reactant complex of the gas-phase reaction Mo(cyclo[CH2CHCHCHCHCHCH])(CO)2 + Si(OH)(NH2)3 → MoH(cyclo[CH2CHCHCHCHCHCH])(OSi(NH2)3)(CO)2, singlet; second reactant: a molecular model of a silanol on nitride; surface modeled: silicon nitride by PW6B95-D3(BJ)//ωB97X-D3(BJ) (remark: not checked against measurements) -> enthalpy at 298 K relative to the separated reactants -130.2 kJ/mol
reactant complex of the gas-phase abstraction Ni(tmeda)Cl2 + O → Ni(CH3N(CH3)CH2CHN(CH3)CH3)Cl2 + OH, triplet; tmeda: tetramethylethylenediamine by r2SCAN-D4//ωB97X-D3(BJ) (remark: not checked against measurements) -> enthalpy at 298 K relative to the separated reactants -161.7 kJ/mol
the reactant complex of the gas-phase protolysis Ga(CH3)3 + CH3C(O)OH → Ga(CH3C(O)O)(CH3)2 + CH4, singlet by ωB97M-V//ωB97X-D3(BJ) (remark: not checked against measurements) -> enthalpy at 298 K relative to the separated reactants -56.6 kJ/mol
the product complex of the gas-phase protolysis SiH3N(CH3)2 + CH3C(O)OH → SiH3OC(CH3)(O) + HN(CH3)2, singlet by PW6B95-D3(BJ)//ωB97X-D3(BJ) (remark: not checked against measurements) -> enthalpy at 298 K relative to the separated reactants -70.7 kJ/mol
post-reactive complex for MoO$_2$F$_2$ + BCl$_3$ → MoO$_2$ClF + BCl$_2$F (ligand exchange, gas phase), singlet state by r2SCAN-D4//ωB97X-D3(BJ) (remark: not checked against measurements) -> enthalpy at 298 K relative to the separated reactants -64.5 kJ/mol
pre-reaction complex of the gas-phase protolysis GaF$_3$ + CH$_3$CH$_2$OH → Ga(CH$_3$CH$_2$O)F$_2$ + HF, singlet state by ωB97M-V//ωB97X-D3(BJ) (remark: not checked against measurements) -> enthalpy at 298 K relative to the separated reactants -128.3 kJ/mol
pre-reaction complex of the gas-phase protolysis Mo(NH$_2$)$_2$F$_4$ + NH$_3$ → Mo(NH$_2$)$_3$F$_3$ + HF, singlet state by PW6B95-D3(BJ)//ωB97X-D3(BJ) (remark: not checked against measurements) -> enthalpy at 298 K relative to the separated reactants -62.6 kJ/mol
pre-reaction complex of the gas-phase protolysis TaCl$_5$ + PH$_3$ → Ta(PH$_2$)Cl$_4$ + HCl, singlet state by ωB97M-V//ωB97X-D3(BJ) (remark: not checked against measurements) -> enthalpy at 298 K relative to the separated reactants -59.4 kJ/mol
the reactant complex of the gas-phase oxidative addition RhCl(CO)2 + HF → RhHClF(CO)2, singlet by ωB97M-V//ωB97X-D3(BJ) (remark: not checked against measurements) -> enthalpy at 298 K relative to the separated reactants -77.3 kJ/mol
encounter complex of RhCl(CO) and PH$_3$ en route to the oxidative-addition product RhH(PH$_2$)Cl(CO) in the gas phase, triplet multiplicity by PBE0-D3(BJ)//ωB97X-D3(BJ) (remark: not checked against measurements) -> enthalpy at 298 K relative to the separated reactants -96.8 kJ/mol
product complex of the gas-phase protolysis Rh(CH2CHCHCH2)Cp + HBr → Rh(CH2CHCHCH2)Br + CpH, singlet state by PW6B95-D3(BJ)//ωB97X-D3(BJ) (remark: not checked against measurements) -> enthalpy at 298 K relative to the separated reactants -27.2 kJ/mol
pre-reaction complex of the gas-phase protolysis Rh(OH)$_2$F$_4$ + H$_2$O → Rh(OH)$_3$F$_3$ + HF, 2S + 1 = 4 by PW6B95-D3(BJ)//ωB97X-D3(BJ) (remark: not checked against measurements) -> enthalpy at 298 K relative to the separated reactants -50.6 kJ/mol
pre-reaction complex of the gas-phase protolysis W(OH)3Cl2 + H2O → W(OH)4Cl + HCl, doublet by r2SCAN-D4//ωB97X-D3(BJ) (remark: not checked against measurements; strong spin-orbit coupling is left out) -> enthalpy at 298 K relative to the separated reactants -62.0 kJ/mol
reactant complex (RC) for the ligand-exchange reaction GeCl(CH$_3$)$_3$ + Al(CH$_3$)$_3$ → Ge(CH$_3$)$_4$ + Al(CH$_3$)$_2$Cl in the gas phase, singlet state by ωB97M-V//ωB97X-D3(BJ) (remark: not checked against measurements) -> enthalpy at 298 K relative to the separated reactants -43.3 kJ/mol
reactant complex of the gas-phase abstraction Cu(P(CH3)3)Cp + OH → Cu(P(CH2)(CH3)2)Cp + H2O, doublet state by ωB97M-V//ωB97X-D3(BJ) (remark: not checked against measurements) -> enthalpy at 298 K relative to the separated reactants -164.6 kJ/mol
post-reactive complex for Hf(CH$_3$)Cl$_3$ + Al(CH$_3$)$_3$ → Hf(CH$_3$)$_2$Cl$_2$ + Al(CH$_3$)$_2$Cl (ligand exchange, gas phase), singlet state by r2SCAN-D4//ωB97X-D3(BJ) (remark: not checked against measurements) -> enthalpy at 298 K relative to the separated reactants -65.5 kJ/mol